Simulation summary

formula & space group & theory & result \\
\hline
Ca4In2O & I41/amd & r2SCAN & plasma frequency 0.79 eV; rms Fermi velocity 2.21 ×10⁵ m/s; resistivity times mean free path 195 ×10⁻¹⁶ Ω m²; lowest plasma frequency 0.78 eV; highest plasma frequency 0.80 eV; resistivity times mean free path along best axis 190 ×10⁻¹⁶ Ω m² \\
tetragonal Ba$_{2}$ScPt$_{7}$As$_{3}$ & I$\bar{4}$m2, tetragonal & r2SCAN & plasma frequency 2.38 eV; rms Fermi velocity 3.40 ×10⁵ m/s; resistivity times mean free path 32.0 ×10⁻¹⁶ Ω m²; lowest plasma frequency 1.59 eV; highest plasma frequency 2.69 eV; resistivity times mean free path along best axis 24.5 ×10⁻¹⁶ Ω m² \\
SrCaCuSe3 & Cmcm & r2SCAN+rVV10 & plasma frequency 1.84 eV; rms Fermi velocity 2.21 ×10⁵ m/s; resistivity times mean free path 33.8 ×10⁻¹⁶ Ω m²; lowest plasma frequency 1.18 eV; highest plasma frequency 2.46 eV; resistivity times mean free path along best axis 20.1 ×10⁻¹⁶ Ω m² \\
VNi4Ir & C2/m & r2SCAN & plasma frequency 3.82 eV; rms Fermi velocity 2.79 ×10⁵ m/s; resistivity times mean free path 10.1 ×10⁻¹⁶ Ω m²; lowest plasma frequency 3.71 eV; highest plasma frequency 4.02 eV; resistivity times mean free path along best axis 9.17 ×10⁻¹⁶ Ω m² \\
orthorhombic BaZnSb$_{2}$ & Pnma, orthorhombic & r2SCAN+rVV10 & plasma frequency 0.92 eV; rms Fermi velocity 3.67 ×10⁵ m/s; resistivity times mean free path 268 ×10⁻¹⁶ Ω m²; lowest plasma frequency 0.64 eV; highest plasma frequency 1.13 eV; resistivity times mean free path along best axis 235 ×10⁻¹⁶ Ω m² \\
monoclinic Sc$_{4}$Bi$_{2}$SbAs & P2/m, monoclinic & r2SCAN+rVV10 & plasma frequency 2.41 eV; rms Fermi velocity 5.81 ×10⁵ m/s; resistivity times mean free path 51.0 ×10⁻¹⁶ Ω m²; lowest plasma frequency 2.24 eV; highest plasma frequency 2.64 eV; resistivity times mean free path along best axis 43.1 ×10⁻¹⁶ Ω m² \\
rhombohedral VCo$_{2}$Ni & R$\bar{3}$m, rhombohedral & r2SCAN & plasma frequency 2.64 eV; rms Fermi velocity 2.13 ×10⁵ m/s; resistivity times mean free path 19.1 ×10⁻¹⁶ Ω m²; lowest plasma frequency 2.59 eV; highest plasma frequency 2.66 eV; resistivity times mean free path along best axis 18.4 ×10⁻¹⁶ Ω m² \\
orthorhombic ScZr$_{6}$Zn & Amm2, orthorhombic & r2SCAN & plasma frequency 2.01 eV; rms Fermi velocity 1.59 ×10⁵ m/s; resistivity times mean free path 21.0 ×10⁻¹⁶ Ω m²; lowest plasma frequency 1.84 eV; highest plasma frequency 2.14 eV; resistivity times mean free path along best axis 18.2 ×10⁻¹⁶ Ω m² \\
orthorhombic Pr$_{2}$Zn$_{5}$Sn & Cmcm, orthorhombic & r2SCAN & plasma frequency 2.93 eV; rms Fermi velocity 4.03 ×10⁵ m/s; resistivity times mean free path 26.2 ×10⁻¹⁶ Ω m²; lowest plasma frequency 1.89 eV; highest plasma frequency 3.78 eV; resistivity times mean free path along best axis 15.9 ×10⁻¹⁶ Ω m² \\
CaPdAl & P-62m & r2SCAN & plasma frequency 4.48 eV; rms Fermi velocity 6.16 ×10⁵ m/s; resistivity times mean free path 16.3 ×10⁻¹⁶ Ω m²; lowest plasma frequency 3.48 eV; highest plasma frequency 4.91 eV; resistivity times mean free path along best axis 14.8 ×10⁻¹⁶ Ω m² \\
tetragonal Y$_{2}$Cu$_{4}$P$_{5}$ & I4/mmm, tetragonal & r2SCAN & plasma frequency 3.95 eV; rms Fermi velocity 6.26 ×10⁵ m/s; resistivity times mean free path 22.0 ×10⁻¹⁶ Ω m²; lowest plasma frequency 1.23 eV; highest plasma frequency 4.76 eV; resistivity times mean free path along best axis 15.4 ×10⁻¹⁶ Ω m² \\
orthorhombic Mg$_{5}$FeRh$_{6}$ & Immm, orthorhombic & r2SCAN & plasma frequency 4.50 eV; rms Fermi velocity 4.85 ×10⁵ m/s; resistivity times mean free path 12.6 ×10⁻¹⁶ Ω m²; lowest plasma frequency 4.33 eV; highest plasma frequency 4.75 eV; resistivity times mean free path along best axis 11.1 ×10⁻¹⁶ Ω m² \\
Ni8Rh2Ge & C2/m & r2SCAN & plasma frequency 3.67 eV; rms Fermi velocity 2.40 ×10⁵ m/s; resistivity times mean free path 11.3 ×10⁻¹⁶ Ω m²; lowest plasma frequency 3.39 eV; highest plasma frequency 3.85 eV; resistivity times mean free path along best axis 9.49 ×10⁻¹⁶ Ω m² \\
orthorhombic HfFeIr & Imma, orthorhombic & r2SCAN & plasma frequency 3.82 eV; rms Fermi velocity 3.80 ×10⁵ m/s; resistivity times mean free path 13.5 ×10⁻¹⁶ Ω m²; lowest plasma frequency 3.18 eV; highest plasma frequency 4.19 eV; resistivity times mean free path along best axis 11.7 ×10⁻¹⁶ Ω m² \\
orthorhombic ScZnAl$_{2}$ & Ama2, orthorhombic & r2SCAN & plasma frequency 4.58 eV; rms Fermi velocity 6.15 ×10⁵ m/s; resistivity times mean free path 16.0 ×10⁻¹⁶ Ω m²; lowest plasma frequency 4.44 eV; highest plasma frequency 4.65 eV; resistivity times mean free path along best axis 14.6 ×10⁻¹⁶ Ω m² \\
hexagonal YNi$_{6}$As$_{4}$ & P$\bar{6}$m2, hexagonal & r2SCAN & plasma frequency 3.37 eV; rms Fermi velocity 3.76 ×10⁵ m/s; resistivity times mean free path 17.3 ×10⁻¹⁶ Ω m²; lowest plasma frequency 2.96 eV; highest plasma frequency 4.06 eV; resistivity times mean free path along best axis 12.3 ×10⁻¹⁶ Ω m² \\
MgRhCu2 & F-43m & r2SCAN & plasma frequency 5.28 eV; rms Fermi velocity 7.80 ×10⁵ m/s; resistivity times mean free path 14.0 ×10⁻¹⁶ Ω m² \\
tetragonal AgIn$_{3}$ & P4/mmm, tetragonal & r2SCAN & plasma frequency 8.48 eV; rms Fermi velocity 13.1 ×10⁵ m/s; resistivity times mean free path 9.52 ×10⁻¹⁶ Ω m²; lowest plasma frequency 7.14 eV; highest plasma frequency 9.08 eV; resistivity times mean free path along best axis 8.51 ×10⁻¹⁶ Ω m² \\
Zr2TiTe6 & C2/m & r2SCAN+rVV10 & plasma frequency 2.09 eV; rms Fermi velocity 4.11 ×10⁵ m/s; resistivity times mean free path 50.7 ×10⁻¹⁶ Ω m²; lowest plasma frequency 1.38 eV; highest plasma frequency 2.41 eV; resistivity times mean free path along best axis 40.0 ×10⁻¹⁶ Ω m² \\
LaMg4Ru & Pmma & r2SCAN & plasma frequency 3.41 eV; rms Fermi velocity 4.15 ×10⁵ m/s; resistivity times mean free path 18.8 ×10⁻¹⁶ Ω m²; lowest plasma frequency 2.79 eV; highest plasma frequency 3.92 eV; resistivity times mean free path along best axis 14.7 ×10⁻¹⁶ Ω m² \\
Y2Mn2Ni15 & R-3m & r2SCAN & plasma frequency 3.02 eV; rms Fermi velocity 2.33 ×10⁵ m/s; resistivity times mean free path 17.2 ×10⁻¹⁶ Ω m²; lowest plasma frequency 2.90 eV; highest plasma frequency 3.24 eV; resistivity times mean free path along best axis 14.1 ×10⁻¹⁶ Ω m² \\
orthorhombic YMg$_{2}$Zn$_{4}$ & Immm, orthorhombic & r2SCAN & plasma frequency 5.21 eV; rms Fermi velocity 6.69 ×10⁵ m/s; resistivity times mean free path 13.4 ×10⁻¹⁶ Ω m²; lowest plasma frequency 3.37 eV; highest plasma frequency 6.26 eV; resistivity times mean free path along best axis 10.2 ×10⁻¹⁶ Ω m² \\
tetragonal Gd$_{2}$Ti$_{2}$O$_{5}$Te$_{2}$ & I4/mmm, tetragonal & r2SCAN+rVV10 & plasma frequency 1.36 eV; rms Fermi velocity 2.81 ×10⁵ m/s; resistivity times mean free path 80.3 ×10⁻¹⁶ Ω m²; lowest plasma frequency 0.04 eV; highest plasma frequency 1.66 eV; resistivity times mean free path along best axis 53.6 ×10⁻¹⁶ Ω m² \\
orthorhombic MgTiAu$_{2}$ & Pmmm, orthorhombic & r2SCAN & plasma frequency 5.12 eV; rms Fermi velocity 5.81 ×10⁵ m/s; resistivity times mean free path 11.9 ×10⁻¹⁶ Ω m²; lowest plasma frequency 4.11 eV; highest plasma frequency 5.72 eV; resistivity times mean free path along best axis 9.55 ×10⁻¹⁶ Ω m² \\
SrAl2Si2 & P63/mmc & r2SCAN & plasma frequency 1.21 eV; rms Fermi velocity 3.28 ×10⁵ m/s; resistivity times mean free path 120 ×10⁻¹⁶ Ω m²; lowest plasma frequency 1.20 eV; highest plasma frequency 1.24 eV; resistivity times mean free path along best axis 106 ×10⁻¹⁶ Ω m² \\
Fe3Al & I4/mmm & r2SCAN & plasma frequency 5.60 eV; rms Fermi velocity 5.38 ×10⁵ m/s; resistivity times mean free path 10.5 ×10⁻¹⁶ Ω m²; lowest plasma frequency 5.58 eV; highest plasma frequency 5.64 eV; resistivity times mean free path along best axis 9.53 ×10⁻¹⁶ Ω m² \\
SrYS2 & P4/mmm & r2SCAN & plasma frequency 4.57 eV; rms Fermi velocity 8.09 ×10⁵ m/s; resistivity times mean free path 19.4 ×10⁻¹⁶ Ω m²; lowest plasma frequency 4.45 eV; highest plasma frequency 4.63 eV; resistivity times mean free path along best axis 18.9 ×10⁻¹⁶ Ω m² \\
tetragonal MgNiRh$_{4}$In$_{2}$ & P4/mmm, tetragonal & r2SCAN & plasma frequency 3.98 eV; rms Fermi velocity 5.67 ×10⁵ m/s; resistivity times mean free path 22.2 ×10⁻¹⁶ Ω m²; lowest plasma frequency 3.77 eV; highest plasma frequency 4.09 eV; resistivity times mean free path along best axis 20.6 ×10⁻¹⁶ Ω m² \\
monoclinic Rb$_{3}$NaU$_{2}$Se$_{6}$ & C2/m, monoclinic & r2SCAN+rVV10 & plasma frequency 0.35 eV; rms Fermi velocity 1.10 ×10⁵ m/s; resistivity times mean free path 457 ×10⁻¹⁶ Ω m²; lowest plasma frequency 0.06 eV; highest plasma frequency 0.48 eV; resistivity times mean free path along best axis 255 ×10⁻¹⁶ Ω m² \\
monoclinic Rh$_{2}$Zn & Cm, monoclinic & r2SCAN & plasma frequency 4.58 eV; rms Fermi velocity 3.55 ×10⁵ m/s; resistivity times mean free path 9.75 ×10⁻¹⁶ Ω m²; lowest plasma frequency 3.05 eV; highest plasma frequency 5.97 eV; resistivity times mean free path along best axis 6.29 ×10⁻¹⁶ Ω m² \\
monoclinic LaY$_{2}$Ni$_{2}$ & C2/c, monoclinic & r2SCAN & plasma frequency 2.38 eV; rms Fermi velocity 2.63 ×10⁵ m/s; resistivity times mean free path 24.4 ×10⁻¹⁶ Ω m²; lowest plasma frequency 2.05 eV; highest plasma frequency 2.86 eV; resistivity times mean free path along best axis 19.0 ×10⁻¹⁶ Ω m² \\
orthorhombic CaCoIr & Imma, orthorhombic & r2SCAN & plasma frequency 4.38 eV; rms Fermi velocity 4.63 ×10⁵ m/s; resistivity times mean free path 13.2 ×10⁻¹⁶ Ω m²; lowest plasma frequency 3.61 eV; highest plasma frequency 4.77 eV; resistivity times mean free path along best axis 11.4 ×10⁻¹⁶ Ω m² \\